Simulation summary

Calculations on interstitial H near the interface of SiO2 on relaxed Si0.25Ge0.75(001) (d = 5.7 Å from interface 2 into a-SiO2, bonding: 1 O (q = +1), 1 Si (q = -1)) with HSE (remark: one site in one model) yield an integrated spin density in charge state +1 of 0.00 μB, a length of the shortest bond formed by the H atom, with O, charge state +1 of 0.993 Å and an IAO partial charge on H (charge state +1) of 0.42 e.